PBE predicts that AlGaN2 (Pmn2_1, orthorhombic) (P = 2 GPa) has a cell volume per atom of 11 Å³/atom.

mBJ gives Ge2ZrTiO6 (Pmm2) an electron band mass of 0.48 m0.

MACE-MPA-0+D3(BJ) (machine-learned potential) predicts that I6PbSi (C2, monoclinic) (remark: without LO-TO splitting) has a highest phonon wavenumber at q = 0 (without LO–TO splitting) of 271 cm⁻¹.

r2SCAN predicts that a sheet of In3GaSe3S has an a-axis lattice constant of 3.912 Å, a b of 6.807 Å, an average distance from each atom to its closest neighbor of 2.543 Å, a geometric thickness (center to center of the outermost atoms) of 5.347 Å, a shortest In–X distance (X in the first shell) of 2.572 Å and a maximum first-shell bond length around indium of 2.775 Å.

PBE gives Co2Ge4NiPd (Pm, monoclinic) (remark: doubtful: it includes the strain energy of another functional's geometry) an enthalpy of formation of -0.3 eV atom⁻¹.

revTPSS gives BrCuHgS (Pmma, orthorhombic) ((100) biaxial strain, ε = +3%) a calculated minimum direct band gap of 0.643 eV.

PBEsol predicts that La2O6ScV (P4/mmm, tetragonal) has a ρ of 6.344 g cm⁻³, an average distance from each atom to its closest neighbor of 2.113 Å, an a-axis lattice constant of 3.945 Å, a c-axis lattice parameter of 7.900 Å and an average V-site bond length (6 nearest neighbors) of 1.953 Å.

HSE06 predicts that a sheet of Ti2N2FBr (+1.5% biaxial strain in its plane) has a calculated minimum direct band gap of 1.576 eV.

PBEsol predicts that Al3AsPSb (Imm2, orthorhombic) has a m_h* (harmonic average over directions) of 0.247 m0.

r2SCAN+D3(BJ) predicts that Ga4Te3Se (P3m1) has a calculated energy band gap of 0.7 eV.

PBE+D3(BJ) gives MoReS4 (P-3m1, trigonal) (P = 0.5 GPa) a cell volume per atom of 17 Å³/atom.

PBE predicts that NiH (Fm-3m) has a cell volume per atom of 6 Å³/atom.